Computed values

Compound; Space group; System; lab value; Theory; Remark; Result
amorphous Al2O3 with 7.2 OH per nm²; -; "reaction Ru(tmm)(CO)3 → Ru(tmm)(CO)2* + CO (Ru(tmm)(CO)3 = tricarbonyl(trimethylenemethane)ruthenium) at a full inhibitor layer of bis(dimethylamino)dimethylsilane (bound by SiMe2(NMe2)2 + H* → SiC4H12N* + C2H7N; 1.8 per nm²), less one molecule per cell,, 1.11 nm² cell"; -; ωB97M-V//r2SCAN+rVV10; "not checked against measurements; one patch of a glass that a learned potential made; the slab has a lower form"; "ΔE_rxn (separated reactants → adsorbed products) -0.13 eV; ΔE_rxn (separated reactants → separated products) 0.22 eV"
WC; P-6m2; randomly placed O atoms on C sites, 11.8 per 100 lattice sites, or 24% of the C sites; -; DFT (PBEsol); -; "crystal density 15.7 g/cm³; volume change relative to the perfect crystal with the same number of lattice sites (uncertainty at least 0.5 percentage points) 1.0 %"
gaseous TiO(OH); -; name: hydroxooxotitanium; -; ωB97M-V without VV10//ωB97X-D3(BJ); -; permanent dipole moment (PDM) 4.06 D
zinc and zirconium co-doped zinc blende AlN, 25 at.% Zn and 25 at.% Zr on the cation sublattice; -; relaxed lattice parameters and positions (zero stress), one Al24Zn12Zr12N48 SQS, no configurational averaging; -; HSE06 on r2SCAN+rVV10 geometries; this method missed its lab check; calculated band gap (counting any defect levels) 2.4 eV
gas-phase dissociative electron attachment e⁻ + Fe(chd)(CO)2 → Fe(chd)(CO)⁻ + CO; -; chd: 1,3-cyclohexadiene; -; PBE0-D3(BJ)//ωB97X-D3(BJ); "not checked against measurements; the double hybrid and the other functionals disagree; a ground state's spin is unsure"; thermochemical threshold Eth(0 K) 0.29 eV
gaseous SiH2Cl2; -; name: dichlorosilane (DCS); -; binary-encounter-Bethe (BEB) theory on Hartree-Fock orbitals with an ωB97M-V threshold; not checked against measurements; "kiz (Maxwellian, Te = 2 eV) 1.2e-16 m³/s; kiz (Maxwellian, Te = 3 eV) 1.4e-15 m³/s; kiz (Maxwellian, Te = 5 eV) 1.1e-14 m³/s; kiz (Maxwellian, Te = 10 eV) 6.4e-14 m³/s"
the aqueous conversion of [Fe(C3H2O4)(H2O)4] (octahedral, quintet, ligand bound by 2 carboxyl O) to [Fe(C3H2O4)(H2O)3] (trigonal bipyramidal, quintet, ligand bound by 2 carboxyl O); -; "balanced by liquid water; ligand, in any protonation state: malonate"; -; ωB97M-V/SMD//B3LYP-D4 with no outer waters; not checked against measurements; standard-state Gibbs free energy change (25 °C) 8.9 kJ mol⁻¹
LuCoGa5; P4/mmm; -; a = 4.146, c = 6.708 Å (HoCoGa5 type); r2SCAN meta-GGA; -; "unit-cell parameter a 4.143 Å; length of lattice vector c 6.664 Å"
[SnCl3(OH)(H2O)2](aq); -; octahedral, S = 0; -; ωB97M-V/SMD//B3LYP-D4 with 12 explicit outer waters; -; Σq_IAO(outer H2O) 0.28 e
wurtzite Al0.67Sc0.33N doped with 8.33% Y on the cation sites; -; Al28Sc16Y4N48 SQS (one configuration), (0001) film strained biaxially by -1%, homogeneous +P to -P or reverse switching through the layered hexagonal structure; -; r2SCAN+rVV10; "this method missed its lab check; real films switch at far lower fields"; "intrinsic coercive field from the maximum slope of the switching path, forward 25.7 MV/cm; Ec (intrinsic, max. path slope, backward) 25.8 MV/cm"
diamond cubic Si; Fd-3m; Ga on Si's site next to Zn on Si's site, charge 0, spin 1/2, about Cs symmetry, nucleus: Si with 3 Si at 2.32 to 2.36 Å and 1 Zn at 2.39 Å, with the most spin, mean of 2 alike; -; HSE06 hybrid DFT; probably depends on the cell's size; "site spin magnetisation (Voronoi-cell integration) 0.139 electrons; s-orbital spin population in the atom's PAW sphere 0.006 electrons; spin-up minus spin-down p occupation in the atom's PAW sphere 0.059 electrons; atomic d spin population ρd (PAW sphere) 0.001 electrons"
amorphous Ga-Zn oxide (Ga:Zn = 1:5); -; "Zn atom (neighbours O at 1.97, 1.98, 2.01 and 2.04 Å; H at 1.82 Å; nearest metal Zn at 2.82 Å; 1.82 Å from the defect) at interstitial H (charge 0; as H on metal; nearest metals Zn at 1.8 Å, Zn at 1.8 Å, Zn at 2.7 Å, Zn at 2.9 Å and Zn at 2.9 Å)"; -; HSE06 on r2SCAN geometries; "a learned potential made the glass; the isotropic part lacks core polarization; this form is never the stable one in HSE06"; "isotropic ⁶⁷Zn hyperfine coupling constant -52.3 MHz; principal ⁶⁷Zn HFCC (smallest in magnitude) -38.1 MHz; principal ⁶⁷Zn hyperfine coupling constant of intermediate magnitude -51.8 MHz; ⁶⁷Zn hyperfine coupling Azz (largest-magnitude principal value) -67.0 MHz"
gallium(III) nitride (GaN); P6_3mc; Ti substituting for Ga at a c-type threading screw dislocation (TSD), [0001] Burgers vector, [0001] line, energetically preferred core among those found, defect–defect distance along the line 10.4 Å; -; r2SCAN meta-GGA; -; "shortest interatomic distance from Ti in the bulk crystal (charge state +1) 1.93 Å; Lowdin charge of Ti, bulk defect in charge state +1 1.34 e"
loss of one O atom from adsorbed HCHO to the surface, forming CH2* and O*, on Al-terminated Al3Ti(110); -; -; -; RPBE//rev-vdW-DF2; -; "energy barrier for the surface reaction from the adsorbed initial state 0.48 eV; apparent activation barrier, referenced to the gas-phase reactant -0.34 eV"
the aqueous half-reaction [Co(C3H4N2)(H2O)5]³⁺ + e⁻ ⇌ [Co(C3H4N2)(H2O)5]²⁺; -; ligand, in any protonation state: pyrazole; -; ωB97M-V/C-PCM//B3LYP-D4 with no outer waters and a literature proton hydration energy; the same calculation in ωB97M-V/SMD missed its lab check; standard electrode potential relative to the standard hydrogen electrode (SHE) 3.22 V
wurtzite AlN doped with 16.7% Y on the cation sites; -; (0001) thin film under -1% biaxial strain, one quasirandom Al40Y8N48 supercell; -; r2SCAN+rVV10; not checked against measurements; "static dielectric constant perpendicular to c at fixed strain 9.05; c-axis static dielectric constant, strain-clamped 11.05"
the gas-phase ion-pair formation e⁻ + W(O)Me → WO⁺ + CH3⁻ + e⁻; -; -; -; r2SCAN-D4//ωB97X-D3(BJ); not checked against measurements; thermochemical threshold Eth(0 K) 10.71 eV
vapor-phase conversion of Ga(CH3)3 and TiCl4 into Ga(CH3)2Cl and Ti(CH3)Cl3 by exchange of ligands; -; -; -; ωB97X-D3(BJ); -; "first reactant's reacting Ga–C bond length 1.97 Å; MBO of the reacting Ga–C bond in reactant 1 1.03; q_Hirshfeld(Ga) in the first reactant 0.52 e; second reactant's reacting Ti–Cl bond length 2.16 Å; Mayer bond order (MBO) of the reactive Ti–Cl bond in the second reactant 1.20; Hirshfeld partial charge on the Ti atom of the second reactant 0.42 e"
4H-silicon carbide; P6_3mc; complex formed by a titanium substitutional on silicon and a hydrogen interstitial, 4H polytype, charge +1, Cs symmetry, atom: the defect's H, with 1 C and 1 Ti as neighbours; -; r2SCAN meta-GGA; -; "Einstein frequency along the stiffest axis (all other atoms fixed) 3165 cm⁻¹; Einstein wavenumber along the intermediate principal axis (all other atoms fixed) 606 cm⁻¹; Einstein wavenumber along the softest principal axis (all other atoms fixed) 518 cm⁻¹"
wurtzite AlN with Sc on 25% of the cation sites; -; (0001) film at -3% biaxial strain, one quasi-random Al36Sc12N48 cell; -; r2SCAN+rVV10; -; "crystal density 3.477 g/cm³; effective polar phonon frequency perpendicular to c 657 cm⁻¹; effective polar phonon frequency along c 578 cm⁻¹"
O vacancy with 2 added F atoms near the amorphous Al2O3/amorphous InGaZnO4 interface; -; 6.6 angstroms inside the InGaZnO4 (amorphous) from interface 2; -; r2SCAN meta-GGA; "one site in one model; shallow levels aren't counted"; most stable charge state over the full EF range of the a-InGaZnO4 bandgap 0.00 e
amorphous SiO2 with 4.1 OH per nm²; -; "band of the O-H stretch of hydrogen-bonded OH bonded to Si (the lower in wavenumber of 2 such; one mode per cell), 1.5 nm² cell"; -; HSE06-D3(BJ); one small patch, and a learned potential made the glass; average bond length for the stretching mode 0.975 Å
polar orthorhombic (Pca21) ZrO2 with Bi on 6.25% of the cation sites and compensating vacancies on 1.56% of the O sites; -; stress-free, one quasi-random Zr30Bi2O63 cell, uniform polarization reversal with the polar and spacer layers swapping roles; -; DFT-LDA; "the same calculation in r2SCAN+rVV10 missed its lab check; real films switch at far lower fields"; "intrinsic coercive field from the maximum slope of the switching path, forward 9.3 MV/cm; Ec (intrinsic, max. path slope, backward) 4.8 MV/cm"
AlMe2Cl adsorbed on bare monoclinic HfO2(-111); -; undissociated, 0.76 molecules/nm²; -; r2SCAN+rVV10; not checked against measurements; E_ads (vs. ½ [AlMe2Cl]2) -2.22 eV